crystal; symmetry; theory; density of states within about 0.4 eV of the Fermi energy [states/eV per atom]
L12 AuAg3; Pm-3m; DFT-LDA; 0.266